1. rhombohedral Al2O3 (aluminum oxide) (R-3c), corundum-type structure, in uniaxial strain normal to (0001), lateral lattice held: PBEsol (remark: not checked against measurements; in r2SCAN an instability sets in before the peak) ideal strength under uniaxial strain (first maximum of the true stress) 59.8 GPa, nominal tensile strain at the stress maximum 19.3 %
2. aqueous reaction of H3PO4 with Si(NH2)F2–NHSiH3 (a molecular model of silicon nitride) to cleave the Si–N linkage, 3 further explicit waters, etchant at 1 mol/L, associative path: B3LYP-D4/C-PCM (remark: this method missed its lab check; probably overstates the barrier, as another protonated group would leave first; ωB97M-V's Si-N barriers are far below those from measured etch rates) rise in G at 25 °C evaluated between the same two points as the ωB97M-V barrier 40.8 kJ mol⁻¹
3. cubic diamond (carbon), O_C, charge -2, no free-carrier scattering, 1e20 defects/cm³: r²SCAN + T-matrix and Boltzmann transport (remark: this method missed its lab check on dopants that give free carriers) lattice thermal conductivity suppression (1 − κ_L/κ_L,0) at 300 K 72 %, excess thermal resistivity at 300 K 1.1 m K/kW
4. clean InN(11-20) surface, reaction Si (adatom) + In (top layer) → Si (top layer) + In (adatom) (an adatom's exchange into the top layer), 1.40 nm² cell: RPBE//r²SCAN+rVV10 (remark: not checked against measurements) activation energy 0.04 eV, reverse barrier 2.35 eV
5. amorphous In-Ga-Zn oxide (In:Ga:Zn = 10:1:1), O atom (neighbours In at 2.07 Å (which has 5 O), In at 2.10 Å (6 O), In at 2.13 Å (6 O); 2.88 Å from the defect) at an O vacancy (charge 0; the missing O was bonded to 3 In; nearest metals In at 1.9 Å, In at 2.0 Å, In at 2.3 Å, In at 3.5 Å and In at 3.8 Å): HSE06 on r²SCAN geometries (remark: such values missed their lab check; a learned potential made the glass; it may ionize in a larger cell) ¹⁷O QCC (C_Q) 6.16 MHz, quadrupolar asymmetry 0.26
6. a-InGaO (In:Ga = 2:1), In atom (neighbours O at 2.11, 2.13, 2.17, 2.22 and 2.24 Å; nearest metal Ga at 3.10 Å; 4.09 Å from the defect) at an O vacancy (charge +1; the missing O was bonded to 2 In and 2 Ga; nearest metals In at 1.8 Å, Ga at 2.0 Å, In at 2.3 Å, Ga at 2.8 Å and Ga at 3.4 Å): LAK on r²SCAN geometries (remark: not checked against measurements; a learned potential made the glass; it may ionize in a larger cell; the isotropic part lacks core polarization; this form is never the stable one in HSE06) isotropic hyperfine interaction with the indium-115 nucleus 167 MHz, ¹¹⁵In A-tensor principal value (smallest by absolute value) 164 MHz, principal ¹¹⁵In hyperfine coupling constant of intermediate magnitude 165 MHz, A_max(¹¹⁵In) (hyperfine principal value of largest magnitude) 171 MHz
7. monoclinic ordered In0.125Al0.875N (Cm), P_N, an ordered alloy, on the 2a site with 4 Al neighbours at a mean 1.94 Å: DD-RSH-CAM ε(2+/+) − E_v 1.00 eV, E_c − ε(2+/+) 4.23 eV, ε(+/0) − E_v 1.30 eV, E_c − ε(+/0) 3.93 eV
8. bare tungsten(110), reaction toluidine → C7H8N* + H* (by C-H scission; toluidine = p-toluidine), 1.13 nm² cell: optB88-vdW//r²SCAN+rVV10 (remark: r2SCAN+rVV10 missed its lab check on barriers) activation energy E_a referenced to the adsorbed state 0.71 eV, ΔE_TS (vs. separated reactants) -2.29 eV
9. CuAu-ordered GaAlAs2 (P-4m2), interstitial C, an ordered alloy: r2SCAN (remark: the spin is unsure; a lower state may be missing) unpaired-spin count for q = +1 1, unpaired-spin count for q = 0 2, unpaired-spin count for q = -1 1, unpaired-spin count for q = -2 0.0, C site-projected magnetic moment inside the PAW augmentation sphere, defect charge +1 0.34 μ_B, C site-projected magnetic moment inside the PAW augmentation sphere, defect charge 0 0.42 μ_B
10. amorphous SiO2 with 4.1 OH per nm², reaction O-H* + Ru(tmm)(CO)3 → O-Ru(CO)3(tmm·H)* (Ru(tmm)(CO)3 = tricarbonyl(trimethylenemethane)ruthenium) at a full inhibitor layer of acetic acid (bound by AcOH + OH* → C2H3O2* + H2O; 3.4 per nm²), less one molecule per cell,, 1.45 nm² cell, gas at 10 Pa: transition-state theory on r²SCAN+rVV10 (remark: not checked against measurements; one patch of a glass that a learned potential made; the slab has a lower form; with estimated vibrations) Arrhenius activation energy for reaction from the adsorbed state (250 °C) 1.36 eV, log10(A / s⁻¹) for the reaction from the adsorbed state at 250 °C 12.5, decadic logarithm of the rate coefficient in s⁻¹ for reaction out of the adsorbed state at 250 °C -0.6, lg(k_rev/s⁻¹), T = 250 °C 2.3, log10 of the forward rate per site in s⁻¹ at 250 °C, ignoring the reverse reaction -8.8
11. clean RuAl(110) slab, Hf atom (in C11H22HfN3; bonded to 3 N and C, and to Ru and Al of the surface) of reacted HfCp(NMe2)3 (split into C11H22HfN3 (on Al and Ru) and H (on Ru)), coverage 1.00 per nm²: r²SCAN+rVV10 (remark: other products may be lower) length of the shortest hafnium–nitrogen bond 2.04 Å, longest Hf–N bond length 2.18 Å, bond distance R(Hf–C) 2.53 Å, Hf(adsorbate)-Ru(surface) bond distance 2.76 Å, Hf(adsorbate)-Al(surface) bond distance 3.27 Å, height h above the top non-H atom of the adsorbate-free slab 2.7 Å
12. Si(NHSiH3)2F-NHSiH3 + H2O reaction in aqueous solution (Si–N cleavage, silicon nitride cluster model), 3 further explicit waters, in pure water, associative path: ωB97M-V/SMD//B3LYP-D4 (remark: this method missed its lab check; ωB97M-V's Si-N barriers are far below those from measured etch rates) Gibbs energy of activation at 25 °C taken as the largest increase from the reactants or any preceding minimum 68.5 kJ mol⁻¹, log10 of the pseudo-first-order Eyring rate constant per bond in s⁻¹ at 25 °C in pure water 0.8